(100) Co2NiSi6 surface (#139), 5.7 Å film
functional: GGA-PBE
mean distance to the nearest neighbour: 2.305 Å
distance between the film's outermost nuclei: 3.801 Å
shortest distance between two atoms: 2.286 Å

(10-10) HfZr2N3 surface (#164), 5.5 Å film
functional: GGA-PBEsol
mean distance to the nearest neighbour: 2.073 Å
distance between the film's outermost nuclei: 4.226 Å
shortest distance between two atoms: 2.023 Å

Cu1 H3 K1 (I4/mcm), substitutional Rb on the K site, 1 out of 8
functional: PET-OMat-S (machine-learned potential)
substitution energy: 0.18 eV

Ga2TeSe (#186), ultrathin sheet, 1 layer
functional: r²SCAN+D3(BJ)
hole mass (harmonic mean over directions): 0.204 m_e

Hf4TiSnSi2O16 (P-4m2)
functional: LDA
volume: 11.3 Å³/atom

(010) GaAl2AsSb2 surface (#44), 12.7 Å film
functional: GGA-PBEsol
electron affinity: 4.34 eV

ScVMnCo (#99)
functional: GGA-PBE
remark: doubtful
density of states within about 0.2 eV of the Fermi level: 0.437 states/eV per atom
mean Fermi velocity: 2.361 10⁵ m/s

K4Br3Cl (#221)
functional: r²SCAN
highest zone-centre vibration of the computed cell: 136.0 cm⁻¹
energy of mixing from KCl and KBr in the Fm-3m structure: 7.035 meV/atom

Zn2Ga3AlO8 (#166), Al_Zn⁰ center, 28-atom cell, from the pure elements
functional: revPBE
remark: doubtful: it includes the strain energy of another functional's geometry
formation energy: -1.00 eV

HfMoCN (#156)
functional: GGA-PBEsol
lattice constant a: 2.970 Å
lattice constant c: 5.734 Å
density: 11.39 g/cm³
mean distance to the nearest neighbour: 2.198 Å
shortest distance between two atoms: 2.158 Å

Si2CSn (#31)
functional: GGA-PBE
formation energy: 0.34 eV/atom

(11-20) Sc3AlN4 surface (#166), 7.7 Å film
functional: GGA-PBEsol
electron affinity: 3.23 eV

(110) ScInN2 surface (#123), 9.2 Å film
functional: HSE
remark: doubtful: the step to a band edge, which was taken from another method's bands, may not hold here
calculated band gap: 0.81 eV

PtAuIn4 (#166), Au_Pt⁰ center, 24-atom cell, from the pure elements
functional: GGA-PBE
remark: doubtful: it includes the strain energy of another functional's geometry
formation energy: 0.81 eV

ZnWO4 (P2/c), Al substituting for Zn, 1 in 4
functional: LDA
calculated widest gap near the Fermi level: 2.867 eV
calculated gap between filled and empty levels: 0.000 eV

(010) NaAgCo2O4 surface (#12), 4.3 Å film
functional: GGA-PBEsol
work function: 3.98 eV